Relaxed structures from a DFT study of these cases:
- the reaction Al(CF3COO)* + F* + CF3COOH(g) → Al(CF3COO)2* + HF(g) at the added Al atom (originally bonded to 5 F) on α-AlF3(01-12) with one added AlF3 unit
- the reaction Al(CF3COO)2* + F* → AlF(CF3COO)2(g) at the added Al atom (originally bonded to 5 F) on α-AlF3(01-12) with one added AlF3 unit
- the reaction Al* + 3 F* → AlF3(g) at the added Al atom (originally bonded to 5 F) on α-AlF3(01-12) with one added AlF3 unit
- the reaction Al* + 3 F* + 2 CF3COOH(g) → AlF(CF3COO)2(g) + 2 HF(g) at the added Al atom (originally bonded to 5 F) on α-AlF3(01-12) with one added AlF3 unit
- the etch reaction AlF3(s) + 2 CF3COOH(g) → AlF(CF3COO)2(g) + 2 HF(g) of bulk AlF3 (R-3c)
- the added Al atom (originally bonded to 5 F) carrying 1 CF3COO (the surface has 1 F fewer) on α-AlF3(01-12) with one added AlF3 unit
- the added Al atom (originally bonded to 5 F) carrying 2 CF3COO (the surface has 2 F fewer) on α-AlF3(01-12) with one added AlF3 unit

They can include metastable forms and reference structures, such as a clean host or a free molecule. Learned potentials proposed many of the starting structures, and made any amorphous part.

A slab (Al49C4F151O4), relaxed in r2SCAN+rVV10 with the first 56 atoms held:
208
Lattice="13.872 0 0 0.5614 13.8607 0 0 0 32.5" pbc="T T F"
F 6.68 0.451 6
F 13.616 0.451 6.001
F 3.353 3.916 6
F 10.285 3.914 6.001
F 6.958 7.379 6.001
F 13.898 7.383 6
F 3.633 10.847 6
F 10.57 10.849 6.001
F 1.965 0.369 7.363
F 8.901 0.369 7.363
F 3.991 1.794 7.396
F 10.927 1.794 7.397
F 5.574 3.834 7.363
F 12.509 3.834 7.362
F 0.663 5.26 7.395
F 7.6 5.259 7.396
F 2.246 7.3 7.363
F 9.181 7.299 7.362
F 4.272 8.725 7.396
F 11.207 8.725 7.395
F 5.854 10.765 7.363
F 12.791 10.765 7.363
F 0.944 12.19 7.396
F 7.88 12.19 7.396
Al 0.153 0.141 7.579
Al 7.089 0.141 7.579
Al 3.762 3.606 7.579
Al 10.697 3.606 7.58
Al 0.434 7.072 7.579
Al 7.37 7.071 7.579
Al 4.042 10.536 7.579
Al 10.978 10.537 7.579
Al 3.605 0.18 7.966
Al 10.541 0.18 7.967
Al 0.277 3.646 7.966
Al 7.214 3.645 7.967
Al 3.886 7.111 7.966
Al 10.822 7.111 7.965
Al 0.559 10.576 7.966
Al 7.494 10.576 7.966
F 6.93 1.913 8.076
F 13.866 1.913 8.076
F 2.002 3.298 8.083
F 8.938 3.297 8.086
F 3.603 5.378 8.076
F 10.539 5.378 8.075
F 5.611 6.763 8.085
F 12.546 6.763 8.082
F 7.211 8.843 8.075
F 14.147 8.843 8.077
F 2.283 10.227 8.084
F 9.219 10.228 8.083
F 3.883 12.308 8.076
F 10.819 12.308 8.077
F 5.891 13.693 8.084
F 12.827 13.693 8.084
F 4.131 3.349 9.445
F 11.077 3.342 9.42
F 0.801 6.81 9.438
F 7.752 6.807 9.422
F 4.421 10.259 9.42
F 11.352 10.273 9.424
F 8.035 13.733 9.418
F 1.071 13.746 9.455
F 3.285 0.614 9.603
F 10.245 0.61 9.618
F 6.906 4.073 9.615
F 13.833 4.073 9.605
F 3.574 7.526 9.617
F 10.518 7.538 9.616
F 7.178 11.002 9.614
F 14.119 10.987 9.618
F 4.565 12.398 10.841
F 5.463 0.599 10.852
F 0.665 2.005 10.9
F 7.615 2.017 10.875
F 2.134 4.052 10.909
F 9.071 4.079 10.873
F 4.281 5.473 10.915
F 11.213 5.489 10.883
F 5.74 7.53 10.868
F 12.675 7.533 10.914
F 0.944 8.935 10.904
F 7.883 8.953 10.883
F 2.41 10.986 10.879
F 9.341 11.001 10.881
F 11.489 12.417 10.883
F 12.399 0.604 10.955
Al 7.209 0.282 11.131
Al 10.815 3.748 11.133
Al 7.488 7.21 11.137
Al 4.159 10.668 11.135
Al 11.095 10.678 11.141
Al 0.281 0.266 11.213
Al 3.89 3.732 11.191
Al 0.556 7.201 11.174
Al 3.75 0.265 11.311
Al 0.409 3.738 11.31
Al 7.359 3.748 11.348
Al 7.628 10.682 11.349
Al 10.675 0.287 11.355
Al 4.027 7.207 11.351
Al 10.959 7.218 11.355
Al 0.694 10.666 11.356
F 3.502 2.015 11.617
F 10.415 2.055 11.612
F 5.618 3.402 11.611
F 12.527 3.421 11.595
F 7.104 5.511 11.616
F 14.033 5.494 11.606
F 2.279 6.876 11.616
F 9.205 6.891 11.61
F 3.776 8.974 11.614
F 10.7 8.98 11.616
F 12.807 10.349 11.613
F 5.876 10.354 11.615
F 7.375 12.446 11.611
F 14.316 12.419 11.626
F 2.577 13.786 11.602
F 9.479 13.819 11.603
F 6.896 0.747 12.877
F 3.619 4.159 12.934
F 10.541 4.225 12.879
F 14.143 7.614 12.928
F 7.187 7.686 12.872
F 10.779 11.14 12.879
F 3.857 11.153 12.88
F 0.063 0.689 12.966
F 0.746 3.462 13.026
F 4.753 13.776 13.012
F 11.002 0.008 13.074
F 7.796 3.466 13.054
F 4.443 6.971 13.062
F 11.326 6.952 13.08
F 1.092 10.366 13.063
F 8.005 10.426 13.076
F 4.322 2.085 14.229
F 5.786 4.15 14.313
F 1.255 12.481 14.344
F 2.188 0.673 14.351
F 11.199 2.166 14.385
F 0.937 5.563 14.396
F 7.916 5.63 14.377
F 2.413 7.584 14.386
F 4.556 9.096 14.438
F 11.483 9.089 14.443
F 5.992 11.075 14.44
F 12.932 11.055 14.4
F 8.137 12.565 14.428
Al 7.307 0.443 14.528
F 9.044 0.661 14.476
Al 10.895 3.889 14.532
Al 7.59 7.358 14.521
F 9.331 7.607 14.452
Al 4.255 10.834 14.532
Al 11.196 10.829 14.528
Al 4.077 3.841 14.641
F 12.659 4.131 14.584
Al 0.682 7.328 14.617
Al 0.435 0.348 14.712
Al 3.913 0.411 14.755
Al 0.562 3.821 14.78
Al 10.827 0.404 14.904
Al 7.491 3.895 14.884
Al 4.166 7.327 14.889
Al 11.095 7.342 14.917
Al 0.828 10.796 14.89
Al 7.765 10.806 14.915
F 12.577 0.06 14.999
F 2.318 3.463 14.979
F 5.668 0.113 15.122
F 0.189 2.11 15.081
F 7.154 2.09 15.125
F 9.283 3.552 15.113
F 3.804 5.549 15.065
F 10.756 5.537 15.129
F 5.971 7.011 15.09
F 12.883 6.991 15.088
F 0.505 9.008 15.1
F 7.437 9.009 15.121
F 2.647 10.503 15.124
F 9.56 10.494 15.091
F 11.042 12.465 15.15
F 4.134 12.517 15.156
F 3.629 1.005 16.417
F 4.321 3.383 16.365
O 0.781 0.051 16.502
F 10.602 0.862 16.492
F 7.206 4.337 16.461
F 3.887 7.71 16.489
F 10.843 7.722 16.518
F 0.524 11.16 16.486
F 7.477 11.22 16.5
O 0.478 4.306 16.558
F 1.179 7.004 16.649
C 1.363 4.735 17.343
Al 3.24 2.482 17.475
C 0.978 0.641 17.575
O 1.604 1.714 17.749
O 2.385 4.172 17.749
C 1.107 6.188 17.818
F 13.763 6.342 18.289
F 1.998 6.65 18.639
F 13.614 13.343 18.587
F 4.101 2.224 18.839
C 0.958 13.808 18.833
F 1.766 12.789 19.15
F 0.345 0.789 19.862

A slab (Al49C4F151O4), relaxed in r2SCAN+rVV10 with the first 56 atoms held:
208
Lattice="13.872 0 0 0.5614 13.8607 0 0 0 32.5" pbc="T T F"
F 6.68 0.451 6
F 13.616 0.451 6.001
F 3.353 3.916 6
F 10.285 3.914 6.001
F 6.958 7.379 6.001
F 13.898 7.383 6
F 3.633 10.847 6
F 10.57 10.849 6.001
F 1.965 0.369 7.363
F 8.901 0.369 7.363
F 3.991 1.794 7.396
F 10.927 1.794 7.397
F 5.574 3.834 7.363
F 12.509 3.834 7.362
F 0.663 5.26 7.395
F 7.6 5.259 7.396
F 2.246 7.3 7.363
F 9.181 7.299 7.362
F 4.272 8.725 7.396
F 11.207 8.725 7.395
F 5.854 10.765 7.363
F 12.791 10.765 7.363
F 0.944 12.19 7.396
F 7.88 12.19 7.396
Al 0.153 0.141 7.579
Al 7.089 0.141 7.579
Al 3.762 3.606 7.579
Al 10.697 3.606 7.58
Al 0.434 7.072 7.579
Al 7.37 7.071 7.579
Al 4.042 10.536 7.579
Al 10.978 10.537 7.579
Al 3.605 0.18 7.966
Al 10.541 0.18 7.967
Al 0.277 3.646 7.966
Al 7.214 3.645 7.967
Al 3.886 7.111 7.966
Al 10.822 7.111 7.965
Al 0.559 10.576 7.966
Al 7.494 10.576 7.966
F 6.93 1.913 8.076
F 13.866 1.913 8.076
F 2.002 3.298 8.083
F 8.938 3.297 8.086
F 3.603 5.378 8.076
F 10.539 5.378 8.075
F 5.611 6.763 8.085
F 12.546 6.763 8.082
F 7.211 8.843 8.075
F 14.147 8.843 8.077
F 2.283 10.227 8.084
F 9.219 10.228 8.083
F 3.883 12.308 8.076
F 10.819 12.308 8.077
F 5.891 13.693 8.084
F 12.827 13.693 8.084
F 11.072 3.354 9.441
F 0.81 6.804 9.418
F 7.749 6.809 9.425
F 4.421 10.259 9.416
F 11.351 10.271 9.423
F 1.078 13.746 9.445
F 8.036 13.733 9.421
F 4.132 3.354 9.454
F 3.285 0.616 9.602
F 10.238 0.605 9.619
F 6.918 4.071 9.618
F 13.836 4.076 9.605
F 3.567 7.52 9.617
F 10.507 7.528 9.617
F 7.175 11.001 9.614
F 14.112 10.991 9.615
F 5.465 0.599 10.849
F 4.563 12.4 10.84
F 12.397 0.597 10.922
F 0.675 2.012 10.912
F 7.619 2.015 10.884
F 2.143 4.064 10.898
F 9.077 4.077 10.906
F 4.273 5.475 10.942
F 11.213 5.487 10.917
F 5.733 7.53 10.866
F 12.666 7.537 10.879
F 0.94 8.939 10.881
F 7.877 8.953 10.888
F 2.405 10.986 10.872
F 9.337 10.999 10.88
F 11.489 12.413 10.884
Al 7.211 0.282 11.136
Al 0.546 7.207 11.132
Al 7.482 7.209 11.141
Al 4.155 10.67 11.128
Al 11.091 10.677 11.139
Al 0.279 0.266 11.191
Al 3.891 3.73 11.21
Al 10.823 3.744 11.177
Al 3.751 0.267 11.309
Al 0.42 3.75 11.309
Al 4.02 7.211 11.35
Al 0.69 10.667 11.35
Al 10.678 0.283 11.357
Al 7.362 3.747 11.357
Al 10.952 7.218 11.356
Al 7.624 10.682 11.35
F 3.501 2.012 11.624
F 10.427 2.043 11.622
F 5.62 3.4 11.611
F 12.549 3.419 11.607
F 7.099 5.512 11.618
F 14.028 5.514 11.59
F 2.261 6.892 11.614
F 9.199 6.897 11.618
F 3.766 8.978 11.603
F 10.698 8.981 11.611
F 12.805 10.345 11.611
F 5.87 10.356 11.614
F 7.375 12.446 11.613
F 14.315 12.417 11.617
F 2.574 13.783 11.592
F 9.482 13.816 11.613
F 6.888 0.745 12.886
F 13.885 0.674 12.93
F 10.558 4.185 12.929
F 14.095 7.638 12.883
F 7.169 7.685 12.877
F 3.845 11.148 12.869
F 10.774 11.14 12.876
F 0.829 3.564 13.019
F 3.626 4.118 12.966
F 4.776 13.792 13.008
F 7.772 3.468 13.067
F 4.425 6.991 13.061
F 11.336 6.977 13.082
F 1.083 10.352 13.062
F 7.998 10.425 13.078
F 11.587 13.859 13.078
F 2.18 0.68 14.225
F 1.262 12.491 14.319
F 4.292 2.085 14.357
F 11.228 2.143 14.399
F 5.775 4.138 14.353
F 12.691 4.183 14.413
F 7.889 5.636 14.402
F 2.371 7.616 14.368
F 9.315 7.61 14.442
F 4.543 9.092 14.43
F 11.468 9.095 14.45
F 12.932 11.044 14.382
F 5.98 11.063 14.438
F 8.109 12.564 14.429
Al 7.293 0.441 14.539
F 9.04 0.642 14.48
Al 0.641 7.392 14.535
Al 7.571 7.361 14.527
Al 4.242 10.821 14.519
Al 11.189 10.832 14.525
Al 10.938 3.874 14.618
F 0.936 5.635 14.61
Al 0.437 0.357 14.651
Al 4.055 3.848 14.712
Al 3.876 0.389 14.75
Al 0.566 3.865 14.774
Al 10.838 0.401 14.909
Al 7.492 3.89 14.897
Al 4.141 7.336 14.886
Al 11.074 7.349 14.919
Al 0.825 10.819 14.888
Al 7.753 10.807 14.918
F 0.184 2.124 14.951
F 2.295 3.515 15.045
F 3.778 5.581 15.022
F 5.639 0.12 15.148
F 12.609 0.06 15.053
F 7.151 2.08 15.142
F 9.28 3.548 15.088
F 10.77 5.56 15.116
F 5.947 7.03 15.106
F 12.886 7.049 15.108
F 7.431 9.012 15.13
F 2.632 10.495 15.115
F 9.551 10.51 15.092
F 4.106 12.496 15.113
F 0.507 9.02 15.154
F 11.06 12.462 15.15
F 0.999 0.267 16.362
F 3.405 0.822 16.421
F 10.596 0.823 16.505
O 4.421 3.598 16.502
F 7.256 4.313 16.491
F 3.812 7.723 16.474
F 10.812 7.732 16.518
F 7.465 11.224 16.503
F 0.514 11.256 16.461
O 0.225 4.066 16.578
F 11.398 3.5 16.712
C 13.657 3.212 17.391
Al 1.973 1.24 17.517
C 3.891 3.451 17.616
O 0.339 2.191 17.814
O 2.853 2.805 17.893
C 12.213 3.508 17.872
F 12.112 4.718 18.379
F 5.05 5.34 18.441
F 11.724 2.615 18.679
F 2.168 0.299 18.837
C 4.627 4.134 18.797
F 5.677 3.375 19.126
F 3.829 4.246 19.856

A slab (Al49C4F151O4), relaxed in r2SCAN+rVV10 with the first 56 atoms held:
208
Lattice="13.872 0 0 0.5614 13.8607 0 0 0 32.5" pbc="T T F"
F 6.68 0.451 6
F 13.616 0.451 6.001
F 3.353 3.916 6
F 10.285 3.914 6.001
F 6.958 7.379 6.001
F 13.898 7.383 6
F 3.633 10.847 6
F 10.57 10.849 6.001
F 1.965 0.369 7.363
F 8.901 0.369 7.363
F 3.991 1.794 7.396
F 10.927 1.794 7.397
F 5.574 3.834 7.363
F 12.509 3.834 7.362
F 0.663 5.26 7.395
F 7.6 5.259 7.396
F 2.246 7.3 7.363
F 9.181 7.299 7.362
F 4.272 8.725 7.396
F 11.207 8.725 7.395
F 5.854 10.765 7.363
F 12.791 10.765 7.363
F 0.944 12.19 7.396
F 7.88 12.19 7.396
Al 0.153 0.141 7.579
Al 7.089 0.141 7.579
Al 3.762 3.606 7.579
Al 10.697 3.606 7.58
Al 0.434 7.072 7.579
Al 7.37 7.071 7.579
Al 4.042 10.536 7.579
Al 10.978 10.537 7.579
Al 3.605 0.18 7.966
Al 10.541 0.18 7.967
Al 0.277 3.646 7.966
Al 7.214 3.645 7.967
Al 3.886 7.111 7.966
Al 10.822 7.111 7.965
Al 0.559 10.576 7.966
Al 7.494 10.576 7.966
F 6.93 1.913 8.076
F 13.866 1.913 8.076
F 2.002 3.298 8.083
F 8.938 3.297 8.086
F 3.603 5.378 8.076
F 10.539 5.378 8.075
F 5.611 6.763 8.085
F 12.546 6.763 8.082
F 7.211 8.843 8.075
F 14.147 8.843 8.077
F 2.283 10.227 8.084
F 9.219 10.228 8.083
F 3.883 12.308 8.076
F 10.819 12.308 8.077
F 5.891 13.693 8.084
F 12.827 13.693 8.084
F 4.136 3.347 9.443
F 11.076 3.341 9.417
F 7.755 6.804 9.42
F 4.424 10.262 9.417
F 11.352 10.276 9.428
F 8.037 13.733 9.418
F 0.792 6.826 9.46
F 1.07 13.744 9.451
F 3.291 0.609 9.608
F 10.247 0.609 9.62
F 6.892 4.07 9.615
F 13.805 4.093 9.588
F 3.571 7.521 9.615
F 10.525 7.54 9.618
F 7.182 11.002 9.614
F 14.12 10.976 9.622
F 5.464 0.599 10.857
F 12.398 0.613 10.949
F 0.65 2.008 10.869
F 7.612 2.02 10.876
F 2.133 4.056 10.877
F 9.058 4.075 10.854
F 4.28 5.465 10.928
F 11.207 5.489 10.882
F 5.742 7.526 10.854
F 12.676 7.538 10.945
F 0.952 8.941 10.941
F 7.884 8.95 10.883
F 2.412 10.989 10.874
F 9.345 11.002 10.884
F 4.569 12.401 10.859
F 11.494 12.42 10.893
Al 7.212 0.28 11.131
Al 10.802 3.751 11.125
Al 7.488 7.209 11.134
Al 4.159 10.667 11.131
Al 11.099 10.68 11.147
Al 0.279 0.267 11.211
Al 3.883 3.727 11.184
Al 0.558 7.21 11.223
Al 3.75 0.267 11.326
Al 0.401 3.744 11.261
Al 7.352 3.747 11.348
Al 4.027 7.207 11.34
Al 7.632 10.68 11.35
Al 10.681 0.289 11.362
Al 10.958 7.222 11.36
Al 0.697 10.672 11.368
F 3.495 2.021 11.615
F 10.414 2.058 11.613
F 5.61 3.404 11.624
F 12.518 3.434 11.597
F 7.101 5.51 11.616
F 14.03 5.489 11.602
F 2.288 6.866 11.621
F 9.202 6.889 11.606
F 3.779 8.97 11.604
F 10.696 8.983 11.621
F 5.879 10.351 11.61
F 12.809 10.351 11.621
F 7.382 12.444 11.613
F 14.31 12.426 11.616
F 2.573 13.794 11.601
F 9.487 13.821 11.608
F 6.908 0.754 12.866
F 10.467 4.228 12.862
F 7.182 7.672 12.875
F 3.855 11.129 12.87
F 10.785 11.149 12.886
F 0.052 0.669 12.969
F 0.78 3.43 12.951
F 3.601 4.119 12.952
F 4.477 6.973 13.042
F 14.165 7.61 12.977
F 4.741 13.832 13.034
F 11.039 0.031 13.086
F 7.77 3.488 13.068
F 11.31 6.941 13.084
F 1.094 10.431 13.082
F 8.016 10.407 13.072
F 0.896 5.546 14.265
F 2.438 7.617 14.326
F 2.184 0.731 14.35
F 9.055 0.673 14.447
F 4.315 2.122 14.369
F 11.198 2.198 14.407
F 5.778 4.169 14.378
F 12.575 4.223 14.435
F 7.905 5.625 14.443
F 9.325 7.611 14.434
F 11.484 9.097 14.435
F 6.002 11.061 14.415
F 12.936 11.079 14.435
F 1.27 12.531 14.445
F 8.179 12.55 14.397
Al 7.321 0.425 14.511
Al 10.826 3.909 14.511
Al 7.588 7.362 14.526
F 4.579 9.088 14.454
Al 4.258 10.823 14.52
Al 11.201 10.838 14.536
Al 0.411 3.881 14.614
Al 4.093 3.852 14.65
Al 0.444 0.407 14.739
Al 0.714 7.322 14.726
Al 3.912 0.386 14.829
Al 4.159 7.343 14.842
Al 10.834 0.417 14.917
Al 7.484 3.876 14.917
Al 11.096 7.352 14.913
Al 0.838 10.812 14.925
Al 7.77 10.81 14.906
F 0.094 2.179 14.95
F 2.221 3.522 14.997
F 3.761 5.564 14.993
F 5.699 0.067 15.073
F 12.598 0.097 15.087
F 7.146 2.074 15.112
F 9.252 3.532 15.136
F 10.702 5.54 15.142
F 5.957 7.012 15.09
F 12.862 6.987 15.081
F 0.498 9.038 15.101
F 7.438 9.008 15.133
F 2.654 10.476 15.123
F 9.567 10.498 15.103
F 4.116 12.476 15.104
F 11.046 12.482 15.151
F 0.483 4.161 16.387
F 3.683 0.781 16.455
F 10.551 0.881 16.493
F 3.928 3.613 16.484
F 7.173 4.275 16.502
O 1.2 6.832 16.468
F 3.872 7.642 16.474
F 10.811 7.736 16.509
F 0.551 11.196 16.521
F 7.472 11.24 16.485
O 0.95 0.386 16.553
Al 2.194 3.762 16.885
C 1.576 0.967 17.445
C 1.865 6.5 17.452
O 1.763 2.223 17.582
O 2.333 5.337 17.697
F 1.893 8.759 18.162
F 2.938 12.746 18.236
C 2.039 0.1 18.639
C 2.036 7.521 18.601
F 3.2 7.385 19.214
F 3.06 0.66 19.276
F 1.004 0.005 19.49
F 1.053 7.26 19.486
